Within DFT-HSE06, interstitial C near the interface of SiO2 on 4H-SiC(11-20) (0.7 Å into the 4H-SiC from interface 2, bonded to 1 C + 3 Si at charge +2, bonded to 1 C + 3 Si at charge -2) (remark: one site in one model; the defect moves or rebonds away from this site; this method missed its lab check) is found to have a C-13 A_iso for the atom with the most unpaired spin in the -1 charge state of 115.2 MHz.